First-principles data

formula	case	functional	remark	stable charge state at the a-InGa3Zn2O8 VBM [e]	thermodynamically stable charge state for EF at the a-InGa3Zn2O8 CBM [e]
Mg replacing Ga near the interface of an amorphous HfO2 layer on amorphous InGa3Zn2O8	d_int = 2.9 Å (in a-InGa3Zn2O8, from interface #1)	HISS	one site in one model; shallow levels aren't counted	1	-1